PdNiGe (space group P4/nmm, tetragonal), indium replacing nickel (In_Ni), sublattice concentration 1/8 | PET-OMat-S (machine-learned potential) | substitutional energy: 2.43 eV
Ba2HfS2Se2 (space group I4/mmm), (100) surface, 12.3 Å film | r2SCAN+rVV10 | CBM depth below vacuum: 3.57 eV
CaAsSe₃ (space group P1, triclinic), sulfur replacing arsenic (S_As) (site 1 of 2), sublattice concentration 1/6 | r²SCAN | M_tot per cell: 0.999 μ_B | highest spin moment of any atom: 0.237 μ_B
BaRh₂Zn₂ (space group I4/mmm, tetragonal), neutral rhodium interstitial (Rhᵢ), supercell of 25 atoms | GGA-PBEsol | near-Fermi-level density of states (DOS, window half-width ≈ 0.4 eV): 0.557 states/eV per atom